DFT results

Mg3V2O8 (space group Cmce), Li on Mg's site / the study of a defect (r2SCAN, along one configuration coordinate) / Huang–Rhys parameter S of the defect center: 15.1 / room-temperature linewidth of the acceptor emission band: 0.74 eV
hafnium iridium nitride Hf6IrN4 (space group Cmcm, No. 63) / r2SCAN meta-GGA / elongation of the equilibrium crystal shape: 1.12 / Wulff shape flatness: 1.03 / dominant facet family's share of the equilibrium crystal shape (ECS) area: 39 % / mean surface energy of the equilibrium morphology: 1.99 J m⁻² / energy of formation for a particle 5 nanometres in size: -1.384 eV atom⁻¹ / sphericity of the Wulff shape: 0.91
Sc2SCl2 (space group R-3m, No. 166) / r2SCAN meta-GGA / ρ: 2.99 g/cm3 / energy above the lowest-energy combination of other phases: -14 meV per atom / E_coh per atom: 4.94 eV atom⁻¹ / Fermi-level density of states: 0.42 per eV per atom
tungsten boride W3B (space group Cmcm, No. 63) / r2SCAN meta-GGA / atomic volume: 13 Å³ per atom
Li3Ni4Al2 intermetallic (space group P-3m1, No. 164) / r2SCAN meta-GGA / net magnetization: 0.0 μB/atom
L11 CuNi / r2SCAN+rVV10 / B_0: 202 GPa
lithium scandate (space group I4_1/amd, No. 141) / G0W0 from r2SCAN, before the exciton / calculated fundamental gap from G0W0 without electron–hole interaction: 6.78 eV
Cd4SeS3 (space group Pmn21), Si on Se's site / the study of a defect (r2SCAN+rVV10, against HSE06's band edges) / defect formation energy for a midgap Fermi level, minimized over the allowed atomic chemical potentials: 2.85 eV
molybdenum(III) oxide (space group R-3c, No. 167) / HSE06 hybrid DFT / atomic volume: 11 Å³ per atom
ErBa2O3Br (space group P4/nmm, No. 129), no spin / r2SCAN meta-GGA (remark: 4f levels left out) / calculated minimum direct energy gap: 3.94 eV
orthorhombic ZnSnN2 (space group Pna21), neutral N vacancy, N-rich / r2SCAN+rVV10 / energy of formation: 0.9 eV
NbSc4Cs4P7S28 (space group P1, No. 1) / HSEsol / net magnetization: 0.0 μB/atom
Cd4OS3 (space group Pmn2_1, No. 31), (010) slab / HSE06, as a correction to r2SCAN+rVV10 / ionisation energy calculated with HSE06: 6.86 eV / HSE06 electron affinity: 5.06 eV
Ca3CuSi2 (space group Pnma) / r2SCAN+rVV10 / B_0: 48 GPa
AlTaN2 (space group P63/mmc) / r2SCAN meta-GGA / B_0: 321 GPa
NbMo4 (space group C2/m) / r2SCAN meta-GGA / ρ: 9.86 g/cm3 / energy above the lowest-energy combination of other phases: 14 meV per atom / E_coh per atom: 5.83 eV atom⁻¹ / Fermi-level density of states: 0.49 per eV per atom
zirconium boride Zr3B4 (space group Immm, No. 71) / r2SCAN meta-GGA (remark: the magnetic order is undecided) / largest atom-resolved magnetic moment: 0.04 μB / μ_0M_s: 0.03 T / absolute value of the spin polarization at E_F: 29 % / energy change from FM to the most stable non-FM ordering: 0.5 meV per magnetic atom
Au2SnO3 (space group P212121) / r2SCAN meta-GGA / heat of formation: -0.5 eV atom⁻¹
Ti5Hg3 intermetallic (space group Cmmm, No. 65) / r2SCAN meta-GGA / elastic shear modulus: 40 GPa / modulus of elasticity in tension: 108 GPa
cinnabar (mercury sulfide) (space group P3_221, No. 154), Ni_i center / r2SCAN+rVV10, against HSE06's band edges / depth of the donor charge transition level from the CBM: 0.82 eV / deepest defect energy level (above the VBM or below the CBM, whichever is closer): 0.82 eV
tritin tetroxide (space group P2_1/c, No. 14), Zn_i center / the study of a defect in DD-RSH-CAM (with r2SCAN+rVV10's lattice and size correction) / donor ionisation energy E_C − E_D calculated with DD-RSH-CAM: 1.05 eV / DD-RSH-CAM acceptor ionisation energy of the defect, measured from the valence band edge: 2.72 eV / deepest defect level from the nearest band edge (DD-RSH-CAM): 1.05 eV
CuIn2PSe2 (space group I-4m2) / HSE06 hybrid DFT / calculated bandgap energy: 0.8 eV
In8SbP7 (space group F-43m, No. 216) / HSE06 hybrid DFT / calculated electronic band gap E_g with SOC included: 0.72 eV
strontium arsenate (space group R-3m, No. 166), (0001) slab, atoms: as cut / HSE06, as a correction to r2SCAN / ionisation energy calculated with HSE06: 4.61 eV / HSE06 electron affinity: -1.56 eV